ωB97X-D3(BJ) gives the product complex of the gas-phase ligand exchange SiCl2(CH3)2 + Al(CH3)3 → SiCl(CH3)3 + Al(CH3)2Cl (singlet) an entropy at 298 K and 1 bar relative to the separated reactants of -163.4 J/(mol K), a Cl-Al distance (additional bond between the two reactants) of 2.50 Å, a Cl-Al Mayer bond order (additional bond between the two reactants) of 0.38 and a total Hirshfeld charge on the first reactant's atoms of 0.03 e.
ωB97X-D3(BJ) predicts that the gas-phase WF6 + In(CH3)3 ligand-exchange product complex before dissociation into W(CH3)F5 and In(CH3)2F (multiplicity = 1) has an entropy at 298 K and 1 bar relative to the separated reactants of -173.3 J/(mol K), a F-In distance (additional bond between the two reactants) of 2.22 Å, a F-In Mayer bond order (additional bond between the two reactants) of 0.23 and a total Hirshfeld charge on the first reactant's atoms of -0.35 e.
ωB97X-D3(BJ) predicts that the product complex of the gas-phase protolysis Ir(CH2CHCHCH2)Cp + HI → Ir(CH2CHCHCH2)I + CpH (multiplicity = 1) has an entropy at 298 K and 1 bar relative to the separated reactants of -157.9 J/(mol K) and a total Hirshfeld charge on the first reactant's atoms of 0.22 e.
ωB97X-D3(BJ) gives the product complex of the gas-phase protolysis Ta((CH3)3CN)(N(CH3)2)3 + CH3CH(CH3)OH → Ta(CH3CH(CH3)O)((CH3)3CN)(N(CH3)2)2 + HN(CH3)2 (singlet) an entropy at 298 K and 1 bar relative to the separated reactants of -195.2 J/(mol K) and a total Hirshfeld charge on the first reactant's atoms of 0.09 e.
ωB97X-D3(BJ) gives the reactant complex of the gas-phase ligand exchange Ru(acac)2(CO)2 + AlH3 → RuH(acac)(CO)2 + AlH2(acac) (singlet; acac: acetylacetonate) an entropy at 298 K and 1 bar relative to the separated reactants of -157.6 J/(mol K) and a total Hirshfeld charge on the first reactant's atoms of 0.34 e.
ωB97X-D3(BJ) predicts that the entrance-channel complex of the gas-phase Hf(CH3)3Cl + Al(CH3)3 → Hf(CH3)4 + Al(CH3)2Cl exchange reaction (multiplicity = 1) has an entropy at 298 K and 1 bar relative to the separated reactants of -211.2 J/(mol K), a Hf-Al distance (additional bond between the two reactants) of 2.67 Å, a Hf-Al Mayer bond order (additional bond between the two reactants) of 0.29, a Hf-C distance (additional bond between the two reactants) of 2.62 Å, a Hf-C Mayer bond order (additional bond between the two reactants) of 0.36 and a C-Al distance (additional bond between the two reactants) of 2.04 Å.
ωB97X-D3(BJ) predicts that the reactant complex of the gas-phase abstraction Rh(MeCp)(chd) + H → Rh(cyclo[CH2CHCHCHCHCH])(MeCp) + H2 (doublet; chd: 1,3-cyclohexadiene) has an entropy at 298 K and 1 bar relative to the separated reactants of -89.2 J/(mol K), a Rh-H distance (additional bond between the two reactants) of 1.56 Å, a Rh-H Mayer bond order (additional bond between the two reactants) of 0.87, a total Hirshfeld charge on the first reactant's atoms of 0.10 e and a net spin population on the first reactant's atoms of 0.98.
ωB97X-D3(BJ) predicts that the reactant complex of the gas-phase reaction HfCp2Cl2 + Si(NH2)4 → Hf(NH2)Cp2Cl + SiCl(NH2)3 (singlet; second reactant: a molecular model of an amino group; surface modeled: silicon nitride) has an entropy at 298 K and 1 bar relative to the separated reactants of -183.3 J/(mol K) and a total Hirshfeld charge on the first reactant's atoms of -0.12 e.
ωB97X-D3(BJ) predicts that the product complex of the gas-phase reaction Ti(N(CH3)2)4 + Si(NH2)4 → Ti(N(CH3)2)3(NH2) + Si(NH2)3(N(CH3)2) (singlet; second reactant: a molecular model of an amino group; surface modeled: silicon nitride) has an entropy at 298 K and 1 bar relative to the separated reactants of -167.6 J/(mol K) and a total Hirshfeld charge on the first reactant's atoms of 0.08 e.
ωB97X-D3(BJ) predicts that the product complex of the gas-phase ligand exchange Sn(N(CH3)2)4 + AlCl3 → Sn(N(CH3)2)3Cl + Al(N(CH3)2)Cl2 (singlet) has an entropy at 298 K and 1 bar relative to the separated reactants of -214.2 J/(mol K), a N-Al distance (additional bond between the two reactants) of 1.92 Å, a N-Al Mayer bond order (additional bond between the two reactants) of 0.71 and a total Hirshfeld charge on the first reactant's atoms of 0.31 e.
ωB97X-D3(BJ) gives the gas-phase reactant complex of WO2Cl2 + (CH3)2NNH2 -> WO2(CH3N(CH3)NH)Cl + HCl (protolysis) (multiplicity = 1) an entropy at 298 K and 1 bar relative to the separated reactants of -188.9 J/(mol K) and a total Hirshfeld charge on the first reactant's atoms of -0.29 e.
ωB97X-D3(BJ) predicts that the pre-reactive complex for the oxidative addition reaction CoCl2 + CH4 → CoH(CH3)Cl2 in the gas phase (2S + 1 = 4) has an entropy at 298 K and 1 bar relative to the separated reactants of -84.3 J/(mol K), a total Hirshfeld charge on the first reactant's atoms of -0.13 e and a net spin population on the first reactant's atoms of 2.96.
ωB97X-D3(BJ) predicts that the reactant complex of the gas-phase protolysis ReF6 + HN(CH3)2 → Re(N(CH3)2)F5 + HF (doublet) has an entropy at 298 K and 1 bar relative to the separated reactants of -176.1 J/(mol K), a total Hirshfeld charge on the first reactant's atoms of -0.33 e and a net spin population on the first reactant's atoms of 1.00.
ωB97X-D3(BJ) predicts that the entrance-channel complex of the gas-phase WH3F3 + BH3 → WH4F2 + BH2F exchange reaction (multiplicity = 1) has an entropy at 298 K and 1 bar relative to the separated reactants of -148.7 J/(mol K), a W-B distance (additional bond between the two reactants) of 2.40 Å, a W-B Mayer bond order (additional bond between the two reactants) of 0.43, a H-B distance (additional bond between the two reactants) of 1.37 Å, a H-B Mayer bond order (additional bond between the two reactants) of 0.41 and a total Hirshfeld charge on the first reactant's atoms of 0.17 e.
ωB97X-D3(BJ) predicts that the product complex of the gas-phase ligand exchange Cu(acac)2 + AlI3 → Cu(acac)I + Al(acac)I2 (doublet; acac: acetylacetonate) has an entropy at 298 K and 1 bar relative to the separated reactants of -174.1 J/(mol K), a Cu-I distance (additional bond between the two reactants) of 2.83 Å, a Cu-I Mayer bond order (additional bond between the two reactants) of 0.33, a total Hirshfeld charge on the first reactant's atoms of 0.29 e and a net spin population on the first reactant's atoms of 0.87.
ωB97X-D3(BJ) gives the reactant adduct in the vapor-phase protolysis step SiF4 + (CH3)3CNH2 → SiF3NHC(CH3)3 + HF (multiplicity = 1) an entropy at 298 K and 1 bar relative to the separated reactants of -159.5 J/(mol K) and a total Hirshfeld charge on the first reactant's atoms of -0.31 e.
ωB97X-D3(BJ) predicts that the entrance-channel complex of the gas-phase ScHCl2 + SiH4 → ScH2Cl + SiH3Cl exchange reaction (multiplicity = 1) has an entropy at 298 K and 1 bar relative to the separated reactants of -118.1 J/(mol K), a Sc-Si distance (additional bond between the two reactants) of 3.05 Å, a Sc-Si Mayer bond order (additional bond between the two reactants) of 0.23 and a total Hirshfeld charge on the first reactant's atoms of -0.17 e.
ωB97X-D3(BJ) gives the reactant complex of the gas-phase abstraction Rh(MeCp)(chd) + Cl → Rh(cyclo[CH2CHCHCHCHCH])(MeCp) + HCl (doublet; chd: 1,3-cyclohexadiene) an entropy at 298 K and 1 bar relative to the separated reactants of -110.8 J/(mol K), a Rh-Cl distance (additional bond between the two reactants) of 2.32 Å, a Rh-Cl Mayer bond order (additional bond between the two reactants) of 0.76, a total Hirshfeld charge on the first reactant's atoms of 0.34 e and a net spin population on the first reactant's atoms of 0.94.
ωB97X-D3(BJ) predicts that the pre-reaction complex of the gas-phase reaction WCl5 + SiH3OH → W(OSiH3)Cl4 + HCl (doublet; second reactant: a molecular model of a lone silanol, in its smallest model; surface modeled: silica) has an entropy at 298 K and 1 bar relative to the separated reactants of -159.7 J/(mol K), a total Hirshfeld charge on the first reactant's atoms of -0.19 e and a net spin population on the first reactant's atoms of 0.98.
ωB97X-D3(BJ) predicts that the gas-phase RuCl2(CO)3 + Zn(C2H5)2 ligand-exchange product complex before dissociation into Ru(C2H5)Cl(CO)3 and Zn(C2H5)Cl (multiplicity = 1) has an entropy at 298 K and 1 bar relative to the separated reactants of -193.2 J/(mol K), a Cl-Zn distance (additional bond between the two reactants) of 2.33 Å, a Cl-Zn Mayer bond order (additional bond between the two reactants) of 0.51 and a total Hirshfeld charge on the first reactant's atoms of -0.05 e.
ωB97X-D3(BJ) predicts that a reaction intermediate of TiF4 + TiCl4 → TiClF3 + TiCl3F (ligand exchange, gas phase) (singlet state, after bond formation but before bond cleavage) has an entropy at 298 K and 1 bar relative to the separated reactants of -142.8 J/(mol K) and a total Hirshfeld charge on the first reactant's atoms of -0.08 e.
ωB97X-D3(BJ) predicts that the reactant complex of the gas-phase abstraction Ru(acac)3 + CH3 → Ru(CH3C(O)CHC(CH2)O)(acac)2 + CH4 (triplet; acac: acetylacetonate) has an entropy at 298 K and 1 bar relative to the separated reactants of -104.8 J/(mol K), a total Hirshfeld charge on the first reactant's atoms of 0.01 e and a net spin population on the first reactant's atoms of 1.03.